Computed values

| compound | space group | case | method | remark | result |
|---|---|---|---|---|---|
| Ac4Ga2AsN5 | C2/c | (100) surface | r²SCAN+rVV10 | about 0.6 eV more on a face of like energy | ionization potential (semilocal DFT) 2.79 eV; electron affinity (semilocal DFT) 1.63 eV |
| Cr3SnC6SbTe2 | P3m1 | - | r2SCAN | - | G-modulus 29 GPa; modulus of elasticity in tension 73 GPa |
| Zr2Co3Ir | R-3m | - | r2SCAN | - | G-modulus 74 GPa; modulus of elasticity in tension 195 GPa |
| LuCo15Ga16 | Fm-3m | - | r2SCAN | - | highest magnetic moment on any atom 1.18 μB; magnetisation μ_0M 0.06 T; spin polarization ratio at the Fermi energy (absolute value) 17 % |
| Bi3Mg2Br4 | P3 | - | r²SCAN+rVV10 | - | crystal density 5.82 g/cc; formation energy with respect to competing phases 35 meV atom⁻¹; energy of cohesion 3.02 eV/atom |
| Al2VO4 | Imma | - | r²SCAN+U | - | highest magnetic moment on any atom 2.11 μB; magnetisation μ_0M 0.00 T; E(lowest non-FM order) − E(FM) -271 meV per magnetic atom |
| Zr3Sb | P42/n | - | PBEsol | - | formation energy per atom -0.54 eV/atom |
| Al2UO6 (11-22) | P-31m | - | HSE06, as a correction to r²SCAN | - | HSE06 ionisation potential (IP) 8.41 eV; HSE06 electron affinity 5.19 eV |
| WMoTe4 | Pnma | - | vdW-DF-cx | - | calculated E_gap 0.72 eV |
| Mg8Ta4O17 | C2 | spin-restricted | r²SCAN+U | - | average volume per atom 11.1 Å^3/atom |
| Rb8Hg4InVSi2Te16 | P-42m | - | r²SCAN+rVV10 | - | crystal density 5.59 g/cc; formation energy with respect to competing phases 40 meV atom⁻¹; energy of cohesion 2.77 eV/atom |
| NdNiSi | P4/nmm | (001) surface, no spin | r²SCAN+rVV10 | - | γ_surf 0.72 J/m^2 |
| BiSbO4 | P-1 | - | r2SCAN | - | crystal density 8.15 g/cc; formation energy with respect to competing phases 33 meV atom⁻¹; energy of cohesion 4.18 eV/atom |
| YCoSi | P4/nmm | - | r2SCAN | - | average volume per atom 17.5 Å^3/atom |
| Zr4V4Ge3Si | Pm | - | r2SCAN | - | formation energy per atom -0.74 eV/atom |
| IrSiAsP | P21/c | - | r2SCAN | - | crystal density 8.10 g/cc; energy of cohesion 4.94 eV/atom |